Relaxed structures from a DFT study of these cases:
- a 2-atom Sn cluster on Si(111), with one CH3 on each top Si atom
- a single Sn adatom on Si(111), with one CH3 on each top Si atom
- a 3-atom Sn cluster on Si(111), with one CH3 on each top Si atom
- a 4-atom Sn cluster on Si(111), with one CH3 on each top Si atom
- a 5-atom Sn cluster on Si(111), with one CH3 on each top Si atom
- a 6-atom Sn cluster on Si(111), with one CH3 on each top Si atom

They can include metastable forms and reference structures, such as a clean host or a free molecule. Learned potentials proposed many of the starting structures, and made any amorphous part.

A slab (C9H36Si54Sn5, net moment 2 μB), relaxed in r2SCAN+rVV10 with the first 27 atoms held:
104
Lattice="11.531 0 0 -5.7655 9.9861 0 0 0 29.4" pbc="T T F"
H 1.919 1.111 2
H 5.762 1.111 2
H 9.606 1.111 2
H -0.003 4.44 2
H 3.841 4.44 2
H 7.684 4.44 2
H -1.925 7.769 2
H 1.919 7.769 2
H 5.762 7.769 2
Si 1.919 1.111 3.496
Si 5.762 1.111 3.496
Si 9.606 1.111 3.496
Si -0.003 4.44 3.496
Si 3.841 4.44 3.496
Si 7.684 4.44 3.496
Si -1.925 7.769 3.496
Si 1.919 7.769 3.496
Si 5.762 7.769 3.496
Si 3.841 0.002 4.28
Si 7.684 0.002 4.28
Si 11.528 0.002 4.28
Si 1.919 3.33 4.28
Si 5.762 3.33 4.28
Si 9.606 3.33 4.28
Si -0.003 6.659 4.28
Si 3.841 6.659 4.28
Si 7.684 6.659 4.28
Si 3.84 0.002 6.628
Si 7.682 0.002 6.629
Si 11.526 0.001 6.628
Si 1.918 3.331 6.628
Si 5.762 3.332 6.627
Si 9.603 3.331 6.628
Si -0.005 6.66 6.629
Si 3.84 6.66 6.628
Si 7.683 6.659 6.627
Si -0.006 2.221 7.407
Si 3.841 2.222 7.409
Si 7.682 2.221 7.415
Si 5.761 5.55 7.414
Si -1.927 5.55 7.412
Si 1.918 5.551 7.411
Si -3.848 8.877 7.409
Si -0.004 8.879 7.415
Si 3.839 8.879 7.413
Si -0.008 2.222 9.754
Si 3.844 2.223 9.756
Si 7.681 2.221 9.765
Si 5.762 5.55 9.764
Si -1.93 5.551 9.761
Si 1.917 5.551 9.76
Si -3.847 8.876 9.757
Si -0.004 8.878 9.765
Si 3.838 8.878 9.762
Si 1.918 1.113 10.528
Si 9.604 1.111 10.55
Si -0.007 4.441 10.54
Si 3.839 4.441 10.549
Si 5.761 7.769 10.549
Si 5.76 1.111 10.556
Si 7.683 4.44 10.556
Si -1.926 7.769 10.552
Si 1.918 7.768 10.556
C 1.916 1.116 12.432
C 0.002 4.435 12.445
C 5.752 1.116 12.463
C 9.607 1.112 12.457
C 3.836 4.443 12.457
C 7.683 4.442 12.462
C -1.93 7.771 12.458
C 1.919 7.769 12.463
C 5.76 7.782 12.456
H 1.294 0.306 12.821
H 2.926 0.988 12.829
H 10.62 0.986 12.846
H 1.523 2.054 12.832
H 5.343 2.053 12.847
H -0.603 3.618 12.845
H 3.226 3.626 12.849
H 1.019 4.309 12.823
H -0.392 5.371 12.848
H 3.428 5.38 12.842
H -2.331 8.71 12.844
H 5.367 8.728 12.835
H 5.144 0.299 12.857
H 8.994 0.299 12.851
H 6.762 1.004 12.861
H 9.213 2.05 12.852
H 7.078 3.623 12.855
H 4.846 4.328 12.854
H 8.695 4.33 12.855
H 7.275 5.377 12.852
H 1.319 6.946 12.857
H -2.545 6.959 12.853
H 5.141 6.978 12.86
H -0.921 7.651 12.855
H 2.932 7.663 12.855
H 6.769 7.661 12.855
H 1.505 8.701 12.854
Sn -3.756 9.694 15.874
Sn 1.811 4.48 15.976
Sn 0.263 2.114 16.126
Sn 4.946 9.486 16.125
Sn 3.149 2.134 16.876

A slab (C9H36Si54Sn5), relaxed in r2SCAN+rVV10 with the first 27 atoms held:
104
Lattice="11.531 0 0 -5.7655 9.9861 0 0 0 29.4" pbc="T T F"
H 1.919 1.111 2
H 5.762 1.111 2
H 9.606 1.111 2
H -0.003 4.44 2
H 3.841 4.44 2
H 7.684 4.44 2
H -1.925 7.769 2
H 1.919 7.769 2
H 5.762 7.769 2
Si 1.919 1.111 3.496
Si 5.762 1.111 3.496
Si 9.606 1.111 3.496
Si -0.003 4.44 3.496
Si 3.841 4.44 3.496
Si 7.684 4.44 3.496
Si -1.925 7.769 3.496
Si 1.919 7.769 3.496
Si 5.762 7.769 3.496
Si 3.841 0.002 4.28
Si 7.684 0.002 4.28
Si 11.528 0.002 4.28
Si 1.919 3.33 4.28
Si 5.762 3.33 4.28
Si 9.606 3.33 4.28
Si -0.003 6.659 4.28
Si 3.841 6.659 4.28
Si 7.684 6.659 4.28
Si 3.839 0.001 6.628
Si 7.684 0.002 6.628
Si 11.527 0.002 6.629
Si -1.924 3.332 6.628
Si 1.917 3.331 6.628
Si 5.762 3.331 6.628
Si -0.004 6.658 6.628
Si 3.84 6.659 6.629
Si 7.684 6.659 6.629
Si -0.004 2.222 7.413
Si 3.839 2.222 7.408
Si 7.685 2.223 7.408
Si 1.918 5.55 7.413
Si 5.762 5.55 7.414
Si -1.926 5.55 7.415
Si -3.848 8.877 7.412
Si -0.004 8.877 7.408
Si 3.84 8.878 7.412
Si -0.005 2.223 9.763
Si 3.835 2.224 9.756
Si 7.688 2.225 9.756
Si -1.926 5.551 9.767
Si 1.916 5.551 9.764
Si 5.762 5.551 9.765
Si -3.849 8.877 9.762
Si -0.005 8.877 9.757
Si 3.839 8.879 9.762
Si 1.916 1.111 10.546
Si 5.762 1.115 10.526
Si 9.605 1.112 10.55
Si 1.916 7.77 10.55
Si -0.005 4.441 10.555
Si 3.839 4.441 10.55
Si 7.682 4.441 10.556
Si -1.926 7.771 10.555
Si 5.76 7.77 10.554
C 5.763 1.106 12.431
C 1.917 1.111 12.451
C 9.598 1.112 12.456
C -0.004 4.444 12.461
C 3.842 4.431 12.457
C 7.681 4.433 12.462
C -1.926 7.775 12.462
C 1.914 7.775 12.456
C 5.758 7.768 12.46
H 2.536 0.303 12.846
H 6.377 0.285 12.809
H 0.908 0.985 12.848
H 4.752 0.968 12.82
H 8.582 1.001 12.84
H 6.158 2.039 12.837
H 2.312 2.053 12.838
H 4.468 3.623 12.839
H 4.748 7.628 12.849
H 2.342 8.702 12.843
H 10.196 0.29 12.852
H 10.004 2.045 12.852
H 0.623 3.641 12.854
H 8.3 3.623 12.852
H -1.013 4.304 12.852
H 2.834 4.288 12.851
H 6.671 4.301 12.855
H 0.379 5.389 12.85
H 4.229 5.37 12.856
H 8.073 5.373 12.857
H 2.502 6.945 12.854
H -1.316 6.959 12.855
H 6.383 6.963 12.85
H -2.938 7.657 12.853
H 0.9 7.686 12.851
H -1.523 8.711 12.854
H 6.141 8.711 12.853
Sn 7.213 0.108 15.818
Sn 3.954 1.893 15.8
Sn -1.152 9.222 16.411
Sn 6.279 2.287 17.316
Sn 5.177 0.29 18.952

A slab (C9H36Si54Sn5), relaxed in r2SCAN+rVV10 with the first 27 atoms held:
104
Lattice="11.531 0 0 -5.7655 9.9861 0 0 0 29.4" pbc="T T F"
H 1.919 1.111 2
H 5.762 1.111 2
H 9.606 1.111 2
H -0.003 4.44 2
H 3.841 4.44 2
H 7.684 4.44 2
H -1.925 7.769 2
H 1.919 7.769 2
H 5.762 7.769 2
Si 1.919 1.111 3.496
Si 5.762 1.111 3.496
Si 9.606 1.111 3.496
Si -0.003 4.44 3.496
Si 3.841 4.44 3.496
Si 7.684 4.44 3.496
Si -1.925 7.769 3.496
Si 1.919 7.769 3.496
Si 5.762 7.769 3.496
Si 3.841 0.002 4.28
Si 7.684 0.002 4.28
Si 11.528 0.002 4.28
Si 1.919 3.33 4.28
Si 5.762 3.33 4.28
Si 9.606 3.33 4.28
Si -0.003 6.659 4.28
Si 3.841 6.659 4.28
Si 7.684 6.659 4.28
Si 3.84 0.001 6.629
Si 7.683 0.001 6.628
Si 11.528 0.002 6.629
Si 1.918 3.331 6.629
Si 5.761 3.33 6.628
Si 9.606 3.33 6.629
Si -0.003 6.66 6.628
Si 3.839 6.659 6.628
Si 7.684 6.66 6.628
Si -0.003 2.221 7.412
Si 3.839 2.22 7.412
Si 7.683 2.22 7.409
Si 1.917 5.55 7.413
Si -1.924 5.55 7.41
Si 5.761 5.55 7.409
Si -3.847 8.879 7.412
Si -0.004 8.878 7.415
Si 3.839 8.878 7.411
Si -0.003 2.222 9.762
Si 3.839 2.22 9.762
Si 7.682 2.22 9.758
Si -1.923 5.553 9.759
Si 1.915 5.55 9.764
Si 5.757 5.552 9.757
Si -3.846 8.88 9.762
Si -0.004 8.879 9.766
Si 3.837 8.878 9.76
Si 9.604 1.111 10.546
Si 3.838 4.439 10.547
Si 7.683 4.444 10.533
Si 5.761 7.771 10.545
Si 1.917 1.112 10.554
Si 5.761 1.113 10.552
Si -0.006 4.44 10.555
Si -1.927 7.769 10.555
Si 1.917 7.769 10.555
C 7.686 4.435 12.439
C 1.917 1.108 12.46
C 5.759 1.115 12.458
C 9.601 1.114 12.452
C -0.008 4.437 12.461
C 3.84 4.441 12.452
C -1.929 7.763 12.462
C 1.918 7.771 12.461
C 5.763 7.765 12.45
H 2.522 0.286 12.848
H 4.748 0.976 12.847
H 8.585 1.022 12.841
H 10.025 2.042 12.84
H 4.458 3.633 12.848
H 8.309 3.619 12.812
H 2.831 4.316 12.849
H 6.677 4.292 12.832
H 4.236 5.382 12.839
H 8.078 5.37 12.844
H 6.397 6.962 12.833
H 4.757 7.612 12.845
H 6.384 0.313 12.854
H 10.189 0.286 12.851
H 0.904 0.992 12.85
H 2.325 2.04 12.855
H 6.14 2.059 12.852
H 0.609 3.626 12.852
H -1.019 4.308 12.853
H 0.386 5.376 12.855
H -1.322 6.943 12.851
H 2.538 6.964 12.854
H -2.941 7.644 12.853
H 0.907 7.64 12.851
H -1.525 8.696 12.857
H 2.308 8.714 12.851
H 6.141 8.707 12.85
Sn 8.452 2.907 15.84
Sn 5.817 5.521 15.822
Sn 5.703 2.775 16.38
Sn 8.13 5.229 17.38
Sn 6.487 3.586 18.952

A slab (C9H36Si54Sn5, net moment 1.9 μB), relaxed in PBEsol with the first 27 atoms held:
104
Lattice="11.531 0 0 -5.7655 9.9861 0 0 0 29.4" pbc="T T F"
H 1.919 1.111 2
H 5.762 1.111 2
H 9.606 1.111 2
H -0.003 4.44 2
H 3.841 4.44 2
H 7.684 4.44 2
H -1.925 7.769 2
H 1.919 7.769 2
H 5.762 7.769 2
Si 1.919 1.111 3.496
Si 5.762 1.111 3.496
Si 9.606 1.111 3.496
Si -0.003 4.44 3.496
Si 3.841 4.44 3.496
Si 7.684 4.44 3.496
Si -1.925 7.769 3.496
Si 1.919 7.769 3.496
Si 5.762 7.769 3.496
Si 3.841 0.002 4.28
Si 7.684 0.002 4.28
Si 11.528 0.002 4.28
Si 1.919 3.33 4.28
Si 5.762 3.33 4.28
Si 9.606 3.33 4.28
Si -0.003 6.659 4.28
Si 3.841 6.659 4.28
Si 7.684 6.659 4.28
Si 3.843 0.001 6.625
Si 7.685 0.001 6.627
Si 11.528 0.001 6.625
Si 1.919 3.33 6.625
Si 5.765 3.332 6.625
Si 9.604 3.329 6.625
Si -0.004 6.66 6.625
Si 3.84 6.66 6.626
Si 7.686 6.658 6.623
Si -0.005 2.221 7.404
Si 3.844 2.221 7.402
Si 7.683 2.219 7.413
Si -1.925 5.547 7.407
Si 1.917 5.55 7.405
Si 5.764 5.552 7.405
Si -3.845 8.876 7.402
Si -0.001 8.878 7.413
Si 3.841 8.878 7.412
Si -0.008 2.221 9.748
Si 3.847 2.223 9.746
Si -3.845 8.875 9.746
Si 7.681 2.218 9.763
Si -1.924 5.547 9.753
Si 1.915 5.551 9.751
Si 5.767 5.554 9.752
Si -0.001 8.881 9.763
Si 3.838 8.877 9.761
Si 1.921 1.113 10.515
Si -0.003 4.437 10.545
Si 3.841 4.444 10.525
Si 7.684 4.439 10.546
Si -1.924 7.766 10.541
Si 5.764 7.772 10.549
Si 5.759 1.113 10.562
Si 9.606 1.11 10.551
Si 1.918 7.765 10.556
C 1.929 1.103 12.415
C -0.016 4.436 12.449
C 3.842 4.452 12.429
C -1.921 7.744 12.445
C 5.747 1.098 12.47
C 9.613 1.118 12.457
C 7.674 4.435 12.45
C 1.935 7.753 12.462
C 5.78 7.779 12.454
H 1.269 0.31 12.806
H 5.125 0.271 12.848
H 2.945 0.919 12.801
H 1.582 2.063 12.831
H 9.225 2.072 12.848
H -0.661 3.63 12.835
H 7.02 3.637 12.835
H 3.188 3.657 12.822
H 4.857 4.287 12.825
H 8.686 4.266 12.849
H -0.4 5.393 12.836
H 3.476 5.419 12.813
H 7.309 5.396 12.846
H -2.565 6.938 12.828
H -0.903 7.576 12.833
H 2.963 7.639 12.843
H 6.8 7.619 12.841
H 8.985 0.307 12.86
H 6.765 0.961 12.865
H 10.633 0.983 12.854
H 5.344 2.036 12.885
H 0.993 4.281 12.864
H 1.332 6.922 12.864
H 5.137 6.984 12.862
H -2.288 8.696 12.861
H 1.529 8.695 12.865
H 5.42 8.742 12.852
Sn -3.435 9.775 15.82
Sn 2.583 4.502 15.984
Sn 0.807 2.321 16.242
Sn 5.301 9.786 16.294
Sn 3.731 2.058 16.858

A slab (C9H36Si54Sn5, net moment 2 μB), relaxed in rev-vdW-DF2 with the first 27 atoms held:
104
Lattice="11.531 0 0 -5.7655 9.9861 0 0 0 29.4" pbc="T T F"
H 1.919 1.111 2
H 5.762 1.111 2
H 9.606 1.111 2
H -0.003 4.44 2
H 3.841 4.44 2
H 7.684 4.44 2
H -1.925 7.769 2
H 1.919 7.769 2
H 5.762 7.769 2
Si 1.919 1.111 3.496
Si 5.762 1.111 3.496
Si 9.606 1.111 3.496
Si -0.003 4.44 3.496
Si 3.841 4.44 3.496
Si 7.684 4.44 3.496
Si -1.925 7.769 3.496
Si 1.919 7.769 3.496
Si 5.762 7.769 3.496
Si 3.841 0.002 4.28
Si 7.684 0.002 4.28
Si 11.528 0.002 4.28
Si 1.919 3.33 4.28
Si 5.762 3.33 4.28
Si 9.606 3.33 4.28
Si -0.003 6.659 4.28
Si 3.841 6.659 4.28
Si 7.684 6.659 4.28
Si 3.842 0.001 6.636
Si 7.684 0.002 6.638
Si 11.528 0 6.636
Si 1.918 3.331 6.636
Si 5.764 3.331 6.635
Si 9.603 3.33 6.636
Si -0.004 6.66 6.637
Si 3.84 6.659 6.637
Si 7.685 6.658 6.634
Si -0.006 2.221 7.423
Si 3.843 2.221 7.423
Si 7.683 2.22 7.435
Si -1.926 5.549 7.43
Si 1.917 5.551 7.428
Si 5.764 5.55 7.428
Si -3.846 8.876 7.425
Si -0.002 8.879 7.434
Si 3.84 8.877 7.431
Si -0.009 2.223 9.777
Si 3.846 2.223 9.777
Si 7.681 2.22 9.794
Si -1.927 5.548 9.788
Si 1.917 5.552 9.785
Si 5.767 5.553 9.785
Si -3.845 8.875 9.78
Si -0.003 8.879 9.793
Si 3.839 8.878 9.789
Si 1.919 1.114 10.55
Si 5.758 1.111 10.595
Si 9.605 1.111 10.584
Si -0.004 4.439 10.578
Si 3.843 4.443 10.568
Si 7.684 4.439 10.589
Si -1.925 7.767 10.583
Si 1.919 7.768 10.589
Si 5.763 7.771 10.583
C 1.922 1.11 12.46
C 5.745 1.111 12.514
C 9.605 1.103 12.5
C -0.005 4.414 12.492
C 3.832 4.445 12.483
C 7.678 4.438 12.505
C -1.92 7.762 12.498
C 1.928 7.764 12.507
C 5.773 7.768 12.499
H 1.265 0.318 12.851
H 5.119 0.295 12.903
H 8.973 0.291 12.887
H 2.935 0.935 12.85
H 6.761 0.975 12.913
H 10.621 0.957 12.896
H 1.569 2.067 12.87
H 5.35 2.056 12.912
H 9.221 2.051 12.903
H -0.659 3.616 12.874
H 3.193 3.636 12.867
H 7.042 3.63 12.895
H 1.007 4.23 12.884
H 4.841 4.302 12.896
H 8.692 4.29 12.903
H -0.356 5.368 12.912
H 3.44 5.398 12.868
H 7.295 5.389 12.9
H 1.316 6.941 12.906
H -2.556 6.958 12.896
H 5.143 6.958 12.896
H -0.904 7.613 12.89
H 2.95 7.642 12.893
H 6.792 7.623 12.886
H -2.298 8.715 12.896
H 1.527 8.707 12.906
H 5.395 8.719 12.902
Sn -3.575 9.792 15.912
Sn 2.355 4.607 16.04
Sn 0.608 2.356 16.35
Sn 5.119 9.768 16.363
Sn 3.587 2.151 16.884

A slab (C9H36Si54Sn5), relaxed in PBEsol with the first 27 atoms held:
104
Lattice="11.531 0 0 -5.7655 9.9861 0 0 0 29.4" pbc="T T F"
H 1.919 1.111 2
H 5.762 1.111 2
H 9.606 1.111 2
H -0.003 4.44 2
H 3.841 4.44 2
H 7.684 4.44 2
H -1.925 7.769 2
H 1.919 7.769 2
H 5.762 7.769 2
Si 1.919 1.111 3.496
Si 5.762 1.111 3.496
Si 9.606 1.111 3.496
Si -0.003 4.44 3.496
Si 3.841 4.44 3.496
Si 7.684 4.44 3.496
Si -1.925 7.769 3.496
Si 1.919 7.769 3.496
Si 5.762 7.769 3.496
Si 3.841 0.002 4.28
Si 7.684 0.002 4.28
Si 11.528 0.002 4.28
Si 1.919 3.33 4.28
Si 5.762 3.33 4.28
Si 9.606 3.33 4.28
Si -0.003 6.659 4.28
Si 3.841 6.659 4.28
Si 7.684 6.659 4.28
Si 3.839 0.001 6.625
Si 7.684 0.002 6.625
Si 11.527 0.002 6.626
Si -1.924 3.332 6.625
Si 1.917 3.331 6.625
Si 5.762 3.331 6.625
Si -0.004 6.658 6.625
Si 3.84 6.659 6.626
Si 7.684 6.659 6.626
Si -0.004 2.222 7.406
Si 3.839 2.222 7.402
Si 7.685 2.223 7.402
Si 1.918 5.55 7.407
Si 5.762 5.55 7.408
Si -1.926 5.55 7.409
Si -3.848 8.877 7.406
Si -0.004 8.877 7.402
Si 3.84 8.878 7.406
Si 3.835 2.224 9.747
Si 7.688 2.225 9.748
Si -0.005 8.877 9.748
Si -0.005 2.223 9.754
Si -1.926 5.551 9.758
Si 1.916 5.551 9.755
Si 5.762 5.551 9.756
Si -3.849 8.877 9.754
Si 3.839 8.879 9.754
Si 1.916 1.111 10.536
Si 5.762 1.115 10.516
Si 9.605 1.112 10.54
Si -0.005 4.441 10.545
Si 3.839 4.441 10.54
Si 7.682 4.441 10.546
Si -1.926 7.771 10.544
Si 1.916 7.77 10.54
Si 5.76 7.77 10.544
C 1.917 1.111 12.441
C 5.763 1.106 12.42
C 9.598 1.112 12.445
C 3.842 4.431 12.446
C 1.914 7.775 12.446
C 5.758 7.768 12.449
C -0.004 4.444 12.45
C 7.681 4.433 12.452
C -1.926 7.775 12.451
H 2.574 0.32 12.837
H 6.415 0.301 12.8
H 10.234 0.306 12.843
H 0.904 0.944 12.839
H 4.747 0.927 12.81
H 8.577 0.96 12.831
H 2.279 2.078 12.829
H 6.125 2.064 12.828
H 9.971 2.069 12.843
H 4.506 3.639 12.83
H 8.338 3.639 12.843
H 0.66 3.657 12.845
H 2.83 4.247 12.842
H -1.018 4.263 12.843
H 6.666 4.26 12.846
H 0.346 5.413 12.841
H 4.195 5.395 12.847
H 8.039 5.398 12.848
H -1.278 6.976 12.846
H 2.54 6.962 12.845
H 6.42 6.979 12.841
H -2.943 7.616 12.844
H 0.896 7.645 12.842
H 4.743 7.587 12.84
H -1.556 8.736 12.845
H 2.309 8.726 12.834
H 6.108 8.736 12.844
Sn 7.213 0.108 15.809
Sn 3.954 1.893 15.79
Sn -1.152 9.222 16.401
Sn 6.279 2.287 17.306
Sn 5.177 0.29 18.943

A slab (C9H36Si54Sn5), relaxed in rev-vdW-DF2 with the first 27 atoms held:
104
Lattice="11.531 0 0 -5.7655 9.9861 0 0 0 29.4" pbc="T T F"
H 1.919 1.111 2
H 5.762 1.111 2
H 9.606 1.111 2
H -0.003 4.44 2
H 3.841 4.44 2
H 7.684 4.44 2
H -1.925 7.769 2
H 1.919 7.769 2
H 5.762 7.769 2
Si 1.919 1.111 3.496
Si 5.762 1.111 3.496
Si 9.606 1.111 3.496
Si -0.003 4.44 3.496
Si 3.841 4.44 3.496
Si 7.684 4.44 3.496
Si -1.925 7.769 3.496
Si 1.919 7.769 3.496
Si 5.762 7.769 3.496
Si 3.841 0.002 4.28
Si 7.684 0.002 4.28
Si 11.528 0.002 4.28
Si 1.919 3.33 4.28
Si 5.762 3.33 4.28
Si 9.606 3.33 4.28
Si -0.003 6.659 4.28
Si 3.841 6.659 4.28
Si 7.684 6.659 4.28
Si 3.84 0.001 6.636
Si 7.685 0.001 6.636
Si 11.528 0.002 6.637
Si -1.924 3.332 6.635
Si 1.918 3.331 6.635
Si 5.762 3.331 6.636
Si -0.003 6.657 6.636
Si 3.841 6.659 6.637
Si 7.685 6.658 6.637
Si -0.004 2.221 7.429
Si 3.839 2.221 7.425
Si 7.686 2.222 7.425
Si -1.925 5.55 7.432
Si 1.919 5.549 7.429
Si 5.763 5.55 7.43
Si -3.847 8.877 7.429
Si -0.003 8.876 7.425
Si 3.841 8.878 7.429
Si -0.004 2.222 9.786
Si 3.837 2.223 9.78
Si 7.688 2.224 9.78
Si 1.918 5.549 9.787
Si 5.763 5.55 9.788
Si -1.925 5.55 9.791
Si -3.847 8.876 9.786
Si -0.003 8.876 9.78
Si 3.841 8.877 9.786
Si 1.917 1.109 10.576
Si 5.763 1.113 10.558
Si 9.606 1.111 10.579
Si -0.003 4.44 10.585
Si 3.841 4.44 10.58
Si 7.684 4.439 10.585
Si -1.924 7.77 10.584
Si 1.918 7.769 10.578
Si 5.762 7.768 10.583
C 1.918 1.11 12.49
C 5.765 1.106 12.472
C 9.6 1.112 12.495
C -0.001 4.442 12.501
C 3.844 4.432 12.496
C 7.683 4.433 12.502
C -1.923 7.774 12.5
C 1.917 7.772 12.494
C 5.76 7.768 12.5
H 2.559 0.309 12.887
H 6.403 0.296 12.855
H 10.224 0.299 12.893
H 4.75 0.946 12.864
H 0.904 0.958 12.888
H 8.58 0.976 12.883
H 2.293 2.067 12.881
H 6.142 2.057 12.876
H 9.988 2.062 12.892
H 0.646 3.646 12.896
H 4.492 3.632 12.882
H 8.323 3.629 12.894
H -1.014 4.282 12.896
H 2.832 4.269 12.893
H 6.668 4.278 12.896
H 0.367 5.402 12.892
H 4.214 5.387 12.896
H 8.058 5.387 12.898
H -1.29 6.967 12.896
H 2.53 6.951 12.893
H 6.405 6.969 12.893
H -2.94 7.632 12.895
H 4.745 7.607 12.892
H 0.898 7.656 12.891
H -1.54 8.727 12.895
H 2.324 8.716 12.884
H 6.128 8.725 12.895
Sn 7.231 0.077 15.924
Sn 3.934 1.895 15.909
Sn -1.165 9.195 16.532
Sn 6.298 2.295 17.42
Sn 5.185 0.289 19.09

A slab (C9H36Si54Sn6), relaxed in r2SCAN+rVV10 with the first 27 atoms held:
105
Lattice="11.531 0 0 -5.7655 9.9861 0 0 0 29.4" pbc="T T F"
H 1.919 1.111 2
H 5.762 1.111 2
H 9.606 1.111 2
H -0.003 4.44 2
H 3.841 4.44 2
H 7.684 4.44 2
H -1.925 7.769 2
H 1.919 7.769 2
H 5.762 7.769 2
Si 1.919 1.111 3.496
Si 5.762 1.111 3.496
Si 9.606 1.111 3.496
Si -0.003 4.44 3.496
Si 3.841 4.44 3.496
Si 7.684 4.44 3.496
Si -1.925 7.769 3.496
Si 1.919 7.769 3.496
Si 5.762 7.769 3.496
Si 3.841 0.002 4.28
Si 7.684 0.002 4.28
Si 11.528 0.002 4.28
Si 1.919 3.33 4.28
Si 5.762 3.33 4.28
Si 9.606 3.33 4.28
Si -0.003 6.659 4.28
Si 3.841 6.659 4.28
Si 7.684 6.659 4.28
Si 3.838 0.004 6.634
Si 7.683 0.003 6.632
Si 11.524 0.002 6.632
Si 1.918 3.333 6.633
Si 5.759 3.332 6.633
Si 9.604 3.331 6.632
Si -0.005 6.66 6.632
Si 3.839 6.659 6.632
Si 7.68 6.661 6.633
Si -0.006 2.223 7.42
Si 3.836 2.224 7.428
Si 7.679 2.224 7.421
Si -1.93 5.552 7.42
Si 1.916 5.552 7.427
Si 5.758 5.552 7.427
Si -3.853 8.882 7.424
Si -0.006 8.881 7.422
Si 3.836 8.878 7.425
Si -0.003 2.223 9.771
Si 3.836 2.226 9.782
Si 7.681 2.225 9.772
Si -1.931 5.555 9.77
Si 1.917 5.554 9.781
Si 5.757 5.555 9.782
Si -3.855 8.886 9.777
Si -0.004 8.883 9.773
Si 3.837 8.877 9.778
Si 1.913 1.117 10.58
Si 5.757 1.115 10.57
Si 9.603 1.115 10.557
Si -0.012 4.443 10.56
Si 3.835 4.445 10.584
Si 7.678 4.445 10.569
Si -1.932 7.777 10.559
Si 1.911 7.774 10.58
Si 5.757 7.774 10.582
C 1.9 1.117 12.486
C 5.757 1.117 12.477
C 9.598 1.115 12.46
C -0.025 4.447 12.468
C 3.83 4.444 12.49
C 7.678 4.44 12.476
C -1.937 7.776 12.464
C 1.898 7.774 12.488
C 5.752 7.771 12.488
H 8.583 1.014 12.849
H 0.365 5.396 12.846
H 2.512 0.303 12.882
H 6.375 0.308 12.873
H 10.191 0.29 12.86
H 0.887 0.992 12.873
H 4.748 0.997 12.876
H 10.008 2.044 12.859
H 2.296 2.055 12.88
H 6.155 2.06 12.858
H 0.594 3.644 12.873
H 4.437 3.627 12.884
H 8.277 3.612 12.864
H -1.04 4.322 12.853
H 2.818 4.327 12.881
H 6.664 4.333 12.868
H 4.233 5.38 12.882
H 8.095 5.368 12.874
H -1.343 6.95 12.858
H 2.507 6.96 12.885
H 6.369 6.961 12.882
H 4.74 7.641 12.877
H -2.951 7.67 12.855
H 0.883 7.653 12.873
H -1.521 8.707 12.857
H 2.295 8.712 12.882
H 6.142 8.711 12.883
Sn 7.017 2.562 15.968
Sn -0.26 5.428 16.024
Sn -2.09 7.66 16.231
Sn 8.829 0.337 16.29
Sn -1.531 2.804 16.44
Sn 8.272 5.196 16.387

A slab (C9H36Si54Sn6), relaxed in r2SCAN+rVV10 with the first 27 atoms held:
105
Lattice="11.531 0 0 -5.7655 9.9861 0 0 0 29.4" pbc="T T F"
H 1.919 1.111 2
H 5.762 1.111 2
H 9.606 1.111 2
H -0.003 4.44 2
H 3.841 4.44 2
H 7.684 4.44 2
H -1.925 7.769 2
H 1.919 7.769 2
H 5.762 7.769 2
Si 1.919 1.111 3.496
Si 5.762 1.111 3.496
Si 9.606 1.111 3.496
Si -0.003 4.44 3.496
Si 3.841 4.44 3.496
Si 7.684 4.44 3.496
Si -1.925 7.769 3.496
Si 1.919 7.769 3.496
Si 5.762 7.769 3.496
Si 3.841 0.002 4.28
Si 7.684 0.002 4.28
Si 11.528 0.002 4.28
Si 1.919 3.33 4.28
Si 5.762 3.33 4.28
Si 9.606 3.33 4.28
Si -0.003 6.659 4.28
Si 3.841 6.659 4.28
Si 7.684 6.659 4.28
Si 3.84 0.002 6.629
Si 7.684 0.001 6.628
Si 11.526 0.003 6.629
Si 1.917 3.33 6.629
Si 5.761 3.33 6.629
Si 9.607 3.329 6.628
Si -0.002 6.659 6.628
Si 3.839 6.66 6.629
Si 7.683 6.659 6.629
Si -0.004 2.221 7.416
Si 3.839 2.222 7.413
Si 7.685 2.22 7.408
Si -1.925 5.549 7.408
Si 1.919 5.549 7.415
Si 5.761 5.55 7.411
Si -3.848 8.879 7.41
Si -0.003 8.878 7.409
Si 3.84 8.879 7.414
Si -0.004 2.221 9.768
Si 3.837 2.223 9.763
Si 7.686 2.218 9.757
Si -1.924 5.547 9.756
Si 1.918 5.549 9.766
Si 5.758 5.552 9.761
Si -3.849 8.88 9.758
Si -0.002 8.877 9.758
Si 3.839 8.88 9.766
Si 5.761 1.113 10.54
Si 7.682 4.438 10.536
Si -1.927 7.767 10.537
Si 1.918 1.111 10.556
Si 9.605 1.112 10.558
Si -0.004 4.441 10.556
Si 3.84 4.441 10.558
Si 1.918 7.769 10.552
Si 5.762 7.771 10.551
C 5.763 1.109 12.447
C 7.687 4.442 12.443
C -1.931 7.77 12.44
C 1.921 1.11 12.462
C 9.601 1.115 12.466
C -0.011 4.446 12.462
C 3.843 4.436 12.465
C 1.909 7.768 12.458
C 5.767 7.768 12.457
H 6.383 0.294 12.829
H 4.753 0.972 12.837
H 6.156 2.045 12.848
H 8.291 3.624 12.841
H 6.675 4.341 12.842
H 8.107 5.377 12.819
H -1.321 6.959 12.843
H 6.382 6.953 12.843
H -2.943 7.647 12.833
H 0.893 7.653 12.842
H -1.54 8.711 12.832
H 2.53 0.293 12.856
H 10.206 0.296 12.86
H 0.91 0.994 12.858
H 8.588 1 12.856
H 2.327 2.045 12.853
H 10.008 2.049 12.857
H 0.6 3.633 12.862
H 4.461 3.624 12.853
H -1.024 4.324 12.851
H 2.833 4.304 12.858
H 0.383 5.385 12.856
H 4.236 5.375 12.86
H 2.509 6.948 12.857
H 4.758 7.64 12.855
H 2.312 8.701 12.856
H 6.168 8.704 12.853
Sn -0.03 9.216 15.825
Sn 7.595 6.113 15.853
Sn 3.835 1.318 16.287
Sn -2.026 4.026 16.287
Sn -1.021 6.551 16.484
Sn -2.936 8.779 16.501
